Calculated properties

Calculations on YScAlN3 in P3m1 with PBEsol on HSE06 bands + SOC yield an in-plane (ab) hole mobility at 300 K of 231.4 cm2/V·s, a hole mobility along the c axis at 300 K of 566.7 cm2/V·s, a longitudinal hole mobility μ_h (along the stress, T = 300 K) of 231.4 cm2/V·s and a μ_p (⊥ stress, avg., 300 K) of 399.1 cm2/V·s.